Calculated properties

According to HSE06+SOC, holes in the valence band of Cu2ZnSiTe3S (space group Cm, no. 8) has a Seebeck coefficient at 900 K and a carrier concentration of 1e+18 cm⁻³ of 620 μV/K, a Seebeck coefficient at 900 K and a carrier concentration of 1e+19 cm⁻³ of 434 μV/K, a Seebeck coefficient at 900 K and a carrier concentration of 1e+20 cm⁻³ of 257 μV/K and a Seebeck coefficient at 900 K and a carrier concentration of 1e+21 cm⁻³ of 128 μV/K.

At the r2SCAN+SOC level, electron carriers in YCuMgTe3 (space group P2_1/m, no. 11) (remark: The undoped crystal's own electrons and holes change the coefficient by 10 μV/K or more up to 10¹⁸ per cm³ at 600 K and up to 10¹⁹ at 900 K, and the second set's often at heavier doping and lower temperature too. Those values hang on the gap, and on giving electrons and holes the same relaxation time. r2SCAN usually makes a gap too narrow. HSE06 gives these bands a gap of 0.88 eV) shows a Seebeck coefficient at 900 K and a carrier concentration of 1e+18 cm⁻³ of -103 μV/K, a Seebeck coefficient at 900 K and a carrier concentration of 1e+19 cm⁻³ of -312 μV/K, a Seebeck coefficient at 900 K and a carrier concentration of 1e+20 cm⁻³ of -178 μV/K and a Seebeck coefficient at 900 K and a carrier concentration of 1e+21 cm⁻³ of -80 μV/K.

According to HSE06+SOC, electron carriers in AgHg2InS4 (space group I-42m, no. 121) has a Seebeck coefficient at 900 K and a carrier concentration of 1e+18 cm⁻³ of -362 μV/K, a Seebeck coefficient at 900 K and a carrier concentration of 1e+19 cm⁻³ of -183 μV/K and a Seebeck coefficient at 900 K and a carrier concentration of 1e+20 cm⁻³ of -66 μV/K.

At the r2SCAN+SOC level, electron carriers in Ba3Se2S (space group Immm, no. 71) shows a Seebeck coefficient at 900 K and a carrier concentration of 1e+18 cm⁻³ of -641 μV/K, a Seebeck coefficient at 900 K and a carrier concentration of 1e+19 cm⁻³ of -443 μV/K, a Seebeck coefficient at 900 K and a carrier concentration of 1e+20 cm⁻³ of -250 μV/K and a Seebeck coefficient at 900 K and a carrier concentration of 1e+21 cm⁻³ of -92 μV/K.

At the HSE06 level, holes in CsTbS2 (space group P63/mmc) shows a Seebeck coefficient at 900 K and a carrier concentration of 1e+18 cm⁻³ of 759 μV/K, a Seebeck coefficient at 900 K and a carrier concentration of 1e+19 cm⁻³ of 561 μV/K, a Seebeck coefficient at 900 K and a carrier concentration of 1e+20 cm⁻³ of 364 μV/K and a Seebeck coefficient at 900 K and a carrier concentration of 1e+21 cm⁻³ of 180 μV/K.

According to HSE06, electron carriers in Nd2HgO4 (space group C2/m, no. 12) has a Seebeck coefficient at 900 K and a carrier concentration of 1e+18 cm⁻³ of -660 μV/K, a Seebeck coefficient at 900 K and a carrier concentration of 1e+19 cm⁻³ of -462 μV/K, a Seebeck coefficient at 900 K and a carrier concentration of 1e+20 cm⁻³ of -265 μV/K and a Seebeck coefficient at 900 K and a carrier concentration of 1e+21 cm⁻³ of -79 μV/K.

According to HSE06+SOC, holes in the valence band of SrTiO3 (space group P4mm, no. 99) has a Seebeck coefficient at 900 K and a carrier concentration of 1e+18 cm⁻³ of 835 μV/K, a Seebeck coefficient at 900 K and a carrier concentration of 1e+19 cm⁻³ of 637 μV/K, a Seebeck coefficient at 900 K and a carrier concentration of 1e+20 cm⁻³ of 439 μV/K and a Seebeck coefficient at 900 K and a carrier concentration of 1e+21 cm⁻³ of 244 μV/K.

According to r2SCAN+SOC, electron carriers in TeO2 (space group C2/c, no. 15) has a Seebeck coefficient at 900 K and a carrier concentration of 1e+18 cm⁻³ of -665 μV/K, a Seebeck coefficient at 900 K and a carrier concentration of 1e+19 cm⁻³ of -468 μV/K, a Seebeck coefficient at 900 K and a carrier concentration of 1e+20 cm⁻³ of -277 μV/K and a Seebeck coefficient at 900 K and a carrier concentration of 1e+21 cm⁻³ of -129 μV/K.

At the HSE06+SOC level, holes in the valence band of MgCdZn2Se4 (space group I-42m, no. 121) shows a Seebeck coefficient at 900 K and a carrier concentration of 1e+18 cm⁻³ of 693 μV/K, a Seebeck coefficient at 900 K and a carrier concentration of 1e+19 cm⁻³ of 495 μV/K, a Seebeck coefficient at 900 K and a carrier concentration of 1e+20 cm⁻³ of 302 μV/K and a Seebeck coefficient at 900 K and a carrier concentration of 1e+21 cm⁻³ of 138 μV/K.

At the HSE06+SOC level, holes in SrAl2(P2O7)2 (space group P-1) (remark: The holes are so heavy that they may hop rather than move in bands, which the calculation assumes) shows a Seebeck coefficient at 900 K and a carrier concentration of 1e+18 cm⁻³ of 824 μV/K, a Seebeck coefficient at 900 K and a carrier concentration of 1e+19 cm⁻³ of 625 μV/K, a Seebeck coefficient at 900 K and a carrier concentration of 1e+20 cm⁻³ of 427 μV/K and a Seebeck coefficient at 900 K and a carrier concentration of 1e+21 cm⁻³ of 227 μV/K.

At the HSE06+SOC level, holes in the valence band of Zn7P10 (space group Fdd2, no. 43) shows a Seebeck coefficient at 900 K and a carrier concentration of 1e+18 cm⁻³ of 736 μV/K, a Seebeck coefficient at 900 K and a carrier concentration of 1e+19 cm⁻³ of 538 μV/K, a Seebeck coefficient at 900 K and a carrier concentration of 1e+20 cm⁻³ of 342 μV/K and a Seebeck coefficient at 900 K and a carrier concentration of 1e+21 cm⁻³ of 159 μV/K.

According to r2SCAN+SOC, holes in the valence band of Mg3Al2N4 (space group C2/c, no. 15) has a Seebeck coefficient at 900 K and a carrier concentration of 1e+18 cm⁻³ of 788 μV/K, a Seebeck coefficient at 900 K and a carrier concentration of 1e+19 cm⁻³ of 589 μV/K, a Seebeck coefficient at 900 K and a carrier concentration of 1e+20 cm⁻³ of 392 μV/K and a Seebeck coefficient at 900 K and a carrier concentration of 1e+21 cm⁻³ of 199 μV/K.

According to r2SCAN+SOC, electron carriers in pyrite PtP2 (remark: The undoped crystal's own electrons and holes change the coefficient by 10 μV/K or more up to 10¹⁸ per cm³ at 900 K, and the second set's often at heavier doping and lower temperature too. Those values hang on the gap, and on giving electrons and holes the same relaxation time. r2SCAN usually makes a gap too narrow. HSE06 gives these bands a gap of 1.69 eV) has a Seebeck coefficient at 900 K and a carrier concentration of 1e+18 cm⁻³ of -751 μV/K, a Seebeck coefficient at 900 K and a carrier concentration of 1e+19 cm⁻³ of -592 μV/K, a Seebeck coefficient at 900 K and a carrier concentration of 1e+20 cm⁻³ of -398 μV/K and a Seebeck coefficient at 900 K and a carrier concentration of 1e+21 cm⁻³ of -223 μV/K.

At the r2SCAN+SOC level, holes in the valence band of LiN3·H2O (space group P6_3/mcm, no. 193) shows a Seebeck coefficient at 900 K and a carrier concentration of 1e+18 cm⁻³ of 744 μV/K, a Seebeck coefficient at 900 K and a carrier concentration of 1e+19 cm⁻³ of 546 μV/K, a Seebeck coefficient at 900 K and a carrier concentration of 1e+20 cm⁻³ of 349 μV/K and a Seebeck coefficient at 900 K and a carrier concentration of 1e+21 cm⁻³ of 166 μV/K.

According to HSE06+SOC, holes in SrWON2 (space group P1) has a Seebeck coefficient at 900 K and a carrier concentration of 1e+18 cm⁻³ of 710 μV/K, a Seebeck coefficient at 900 K and a carrier concentration of 1e+19 cm⁻³ of 515 μV/K, a Seebeck coefficient at 900 K and a carrier concentration of 1e+20 cm⁻³ of 318 μV/K and a Seebeck coefficient at 900 K and a carrier concentration of 1e+21 cm⁻³ of 131 μV/K.

At the HSE06+SOC level, electron carriers in YScO3 (space group P6_3cm, no. 185) shows a Seebeck coefficient at 900 K and a carrier concentration of 1e+18 cm⁻³ of -732 μV/K, a Seebeck coefficient at 900 K and a carrier concentration of 1e+19 cm⁻³ of -534 μV/K, a Seebeck coefficient at 900 K and a carrier concentration of 1e+20 cm⁻³ of -335 μV/K and a Seebeck coefficient at 900 K and a carrier concentration of 1e+21 cm⁻³ of -140 μV/K.

According to r2SCAN+SOC, electrons in CeHf3O8 (space group P-1) (remark: The electrons are so heavy that they may hop rather than move in bands, which the calculation assumes) has a Seebeck coefficient at 900 K and a carrier concentration of 1e+18 cm⁻³ of -887 μV/K, a Seebeck coefficient at 900 K and a carrier concentration of 1e+19 cm⁻³ of -689 μV/K, a Seebeck coefficient at 900 K and a carrier concentration of 1e+20 cm⁻³ of -491 μV/K and a Seebeck coefficient at 900 K and a carrier concentration of 1e+21 cm⁻³ of -292 μV/K.

According to r2SCAN+SOC, holes in the valence band of half-Heusler ErPtSb (remark: The undoped crystal's own electrons and holes change the coefficient by 10 μV/K or more up to 10¹⁸ per cm³ at 300 K, up to 10¹⁹ at 600 K and up to 10¹⁹ at 900 K, and the second set's often at heavier doping and lower temperature too. Those values hang on the gap, and on giving electrons and holes the same relaxation time. In the DFT code and without spin-orbit coupling, HSE06 gives these bands a gap of 0.67 eV) has a Seebeck coefficient at 900 K and a carrier concentration of 1e+18 cm⁻³ of 30 μV/K, a Seebeck coefficient at 900 K and a carrier concentration of 1e+19 cm⁻³ of 154 μV/K and a Seebeck coefficient at 900 K and a carrier concentration of 1e+20 cm⁻³ of 151 μV/K.

At the HSE06+SOC level, holes in the valence band of Ag2TiTeO6 (space group R3, no. 146) shows a Seebeck coefficient at 900 K and a carrier concentration of 1e+18 cm⁻³ of 850 μV/K, a Seebeck coefficient at 900 K and a carrier concentration of 1e+19 cm⁻³ of 651 μV/K, a Seebeck coefficient at 900 K and a carrier concentration of 1e+20 cm⁻³ of 453 μV/K and a Seebeck coefficient at 900 K and a carrier concentration of 1e+21 cm⁻³ of 254 μV/K.

According to r2SCAN+SOC, holes in the valence band of PtIn6Ge2O9 (space group Fm-3m, no. 225) has a Seebeck coefficient at 900 K and a carrier concentration of 1e+18 cm⁻³ of 809 μV/K, a Seebeck coefficient at 900 K and a carrier concentration of 1e+19 cm⁻³ of 610 μV/K, a Seebeck coefficient at 900 K and a carrier concentration of 1e+20 cm⁻³ of 412 μV/K and a Seebeck coefficient at 900 K and a carrier concentration of 1e+21 cm⁻³ of 212 μV/K.

According to HSE06+SOC, electron carriers in In4Se3S (space group P6_3mc, no. 186) has a Seebeck coefficient at 900 K and a carrier concentration of 1e+18 cm⁻³ of -395 μV/K, a Seebeck coefficient at 900 K and a carrier concentration of 1e+19 cm⁻³ of -206 μV/K and a Seebeck coefficient at 900 K and a carrier concentration of 1e+20 cm⁻³ of -81 μV/K.

According to HSE06+SOC, holes in the valence band of Pt3Ga7 (space group Im-3m, no. 229) has a Seebeck coefficient at 900 K and a carrier concentration of 1e+18 cm⁻³ of -2 μV/K, a Seebeck coefficient at 900 K and a carrier concentration of 1e+19 cm⁻³ of -2 μV/K, a Seebeck coefficient at 900 K and a carrier concentration of 1e+20 cm⁻³ of -2 μV/K and a Seebeck coefficient at 900 K and a carrier concentration of 1e+21 cm⁻³ of -6 μV/K.

At the r2SCAN+SOC level, holes in the valence band of Mg5CdO6 (space group C2/m, no. 12) shows a Seebeck coefficient at 900 K and a carrier concentration of 1e+18 cm⁻³ of 746 μV/K, a Seebeck coefficient at 900 K and a carrier concentration of 1e+19 cm⁻³ of 548 μV/K, a Seebeck coefficient at 900 K and a carrier concentration of 1e+20 cm⁻³ of 353 μV/K and a Seebeck coefficient at 900 K and a carrier concentration of 1e+21 cm⁻³ of 180 μV/K.

At the HSE06+SOC level, electron carriers in HgCd2O3 (space group Imm2, no. 44) shows a Seebeck coefficient at 900 K and a carrier concentration of 1e+18 cm⁻³ of -134 μV/K, a Seebeck coefficient at 900 K and a carrier concentration of 1e+19 cm⁻³ of -137 μV/K and a Seebeck coefficient at 900 K and a carrier concentration of 1e+20 cm⁻³ of -71 μV/K.

At the r2SCAN+SOC level, holes in the valence band of Na2MgPb (space group P6_3/mmc, no. 194) (remark: The undoped crystal's own electrons and holes change the coefficient by 10 μV/K or more up to 10²⁰ per cm³ at 300 K, up to 10²⁰ at 600 K and up to 10²⁰ at 900 K, and the second set's often at heavier doping and lower temperature too. Those values, of which some even have their sign reversed, hang on the overlap, and on giving electrons and holes the same relaxation time. r2SCAN can close a real gap. HSE06 gives these bands no gap) shows a Seebeck coefficient at 900 K and a carrier concentration of 1e+18 cm⁻³ of -24 μV/K, a Seebeck coefficient at 900 K and a carrier concentration of 1e+19 cm⁻³ of -22 μV/K, a Seebeck coefficient at 900 K and a carrier concentration of 1e+20 cm⁻³ of 1 μV/K and a Seebeck coefficient at 900 K and a carrier concentration of 1e+21 cm⁻³ of 57 μV/K.

According to HSE06+SOC, electron carriers in Na2CuP (space group Cmcm, no. 63) has a Seebeck coefficient at 900 K and a carrier concentration of 1e+18 cm⁻³ of -587 μV/K, a Seebeck coefficient at 900 K and a carrier concentration of 1e+19 cm⁻³ of -392 μV/K, a Seebeck coefficient at 900 K and a carrier concentration of 1e+20 cm⁻³ of -216 μV/K and a Seebeck coefficient at 900 K and a carrier concentration of 1e+21 cm⁻³ of -86 μV/K.

At the HSE06+SOC level, electron carriers in Sr5Ga6O14 (space group P2_1/c, no. 14) shows a Seebeck coefficient at 900 K and a carrier concentration of 1e+18 cm⁻³ of -510 μV/K, a Seebeck coefficient at 900 K and a carrier concentration of 1e+19 cm⁻³ of -314 μV/K and a Seebeck coefficient at 900 K and a carrier concentration of 1e+20 cm⁻³ of -138 μV/K.

At the r2SCAN+SOC level, holes in Ba2AgBi (space group Fm-3m) (remark: The undoped crystal's own electrons and holes change the coefficient by 10 μV/K or more up to 10¹⁸ per cm³ at 300 K, up to 10¹⁹ at 600 K and up to 10²⁰ at 900 K, and the second set's often at heavier doping and lower temperature too. Those values, of which some even have their sign reversed, hang on the gap, and on giving electrons and holes the same relaxation time. r2SCAN usually makes a gap too narrow. HSE06 gives these bands a gap of 0.23 eV) shows a Seebeck coefficient at 900 K and a carrier concentration of 1e+18 cm⁻³ of -9 μV/K, a Seebeck coefficient at 900 K and a carrier concentration of 1e+19 cm⁻³ of 26 μV/K, a Seebeck coefficient at 900 K and a carrier concentration of 1e+20 cm⁻³ of 196 μV/K and a Seebeck coefficient at 900 K and a carrier concentration of 1e+21 cm⁻³ of 110 μV/K.

At the r2SCAN+SOC level, holes in the valence band of BaMgH4 (space group Cmcm, no. 63) shows a Seebeck coefficient at 900 K and a carrier concentration of 1e+18 cm⁻³ of 576 μV/K, a Seebeck coefficient at 900 K and a carrier concentration of 1e+19 cm⁻³ of 379 μV/K, a Seebeck coefficient at 900 K and a carrier concentration of 1e+20 cm⁻³ of 193 μV/K and a Seebeck coefficient at 900 K and a carrier concentration of 1e+21 cm⁻³ of 69 μV/K.

At the r2SCAN+SOC level, holes in the valence band of Si2Te3S (space group Cm, no. 8) (remark: The undoped crystal's own electrons and holes change the coefficient by 10 μV/K or more up to 10¹⁹ per cm³ at 900 K, and the second set's often at heavier doping and lower temperature too. Those values hang on the gap, and on giving electrons and holes the same relaxation time. r2SCAN usually makes a gap too narrow. HSE06 gives these bands a gap of 1.38 eV) shows a Seebeck coefficient at 900 K and a carrier concentration of 1e+18 cm⁻³ of 166 μV/K, a Seebeck coefficient at 900 K and a carrier concentration of 1e+19 cm⁻³ of 529 μV/K, a Seebeck coefficient at 900 K and a carrier concentration of 1e+20 cm⁻³ of 345 μV/K and a Seebeck coefficient at 900 K and a carrier concentration of 1e+21 cm⁻³ of 150 μV/K.

At the HSE06+SOC level, holes in the valence band of Sr2SiSe2S2 (space group P2_1/m, no. 11) shows a Seebeck coefficient at 900 K and a carrier concentration of 1e+18 cm⁻³ of 635 μV/K, a Seebeck coefficient at 900 K and a carrier concentration of 1e+19 cm⁻³ of 438 μV/K, a Seebeck coefficient at 900 K and a carrier concentration of 1e+20 cm⁻³ of 246 μV/K and a Seebeck coefficient at 900 K and a carrier concentration of 1e+21 cm⁻³ of 82 μV/K.

According to r2SCAN+SOC, electron carriers in ZnIn2GeN4 (space group I-42m, no. 121) (remark: The undoped crystal's own electrons and holes change the coefficient by 10 μV/K or more up to 10¹⁸ per cm³ at 900 K, and the second set's often at heavier doping and lower temperature too. Those values hang on the gap, and on giving electrons and holes the same relaxation time. r2SCAN usually makes a gap too narrow. HSE06 gives these bands a gap of 1.54 eV) has a Seebeck coefficient at 900 K and a carrier concentration of 1e+18 cm⁻³ of -326 μV/K and a Seebeck coefficient at 900 K and a carrier concentration of 1e+19 cm⁻³ of -173 μV/K.